Hf₅RuRh₄, film, in (110) orientation,, around 9 Å in thickness by DFT (PBEsol) -> lattice constant a 4.636 Å, cell parameter along the b axis 15.63 Å, average distance from each atom to its closest neighbor 2.686 Å, thickness d from the bottommost to the topmost atom 7.029 Å
In4Al2N3P3 (Cm), S substituting for P (next to 2 Al and 2 In), 1 in 9 by DFT-LDA -> DOS within ~0.4 eV of E_F 0.089 states/eV per atom
Al₄NP₃ (#38), gallium dopant on an aluminum site (GaAl) (next to 4 P), substitution level 1/24 by SOGGA (remark: doubtful: it includes the strain energy of another functional's geometry) -> substitutional energy 0.17 eV
RuIr3 (P63/mmc), Pd substituting for Ir, 1 in 18 by HSE06 hybrid DFT -> substitutional energy 0.58 eV
Zr₂FePt₉ (#123), neutral iron on the platinum site (FePt) (site 4 of 4), 24 atoms per supercell by DFT (PBEsol) (remark: not the ground state) -> mean radial displacement of the defect's first coordination shell (positive outward) -0.035 Å, maximum displacement of a host atom from its unrelaxed position 0.097 Å
MnNiSe4 (C2/m) by rev-vdW-DF2 -> average volume per atom 19.0 A^3/atom
Ti₂MnFeRh₂Al₂ (#115), neutral missing rhodium atom (VRh) (site 1 of 2), 32 atoms per supercell by r2SCAN meta-GGA (remark: doubtful) -> DOS within ~0.4 eV of E_F 0.522 states/eV per atom, near-E_F spin polarization -36.03 %, net spin magnetisation per cell 8.032 Bohr magnetons, maximum local spin moment 2.648 Bohr magnetons
NaFeF₃(001) slab (#62), 8.1 Å thick film by HSE06 hybrid DFT -> maximum local spin moment 3.607 Bohr magnetons
AgAu₃In (#15) by DFT (PBEsol) -> crystal density 15.30 g/cc, average distance from each atom to its closest neighbor 2.887 Å, average distance from In to its 12 nearest neighbors 2.926 Å
InP by HSE06 hybrid DFT -> calculated largest spacing between adjacent energy levels near the Fermi level 1.375 eV, calculated HOMO-LUMO energy gap ΔE_HL 1.375 eV [experiment: band gap = 1.35 eV (sphalerite, at Γ)]
Pd₅Au (#65) by DFT (PBEsol) -> θ_D^el 263.7 K
GaNbO₄ (#13) by SevenNet-0 (machine-learned potential) -> Voigt–Reuss–Hill shear modulus 63.85 GPa, Young's modulus (Voigt–Reuss–Hill average) 171.0 GPa, highest Γ-point phonon frequency of the simulation cell 764.4 cm^-1, ν_H 0.339, polycrystalline P-wave velocity 6.791 km s⁻¹, transverse acoustic velocity v_T in polycrystalline form 3.352 km s⁻¹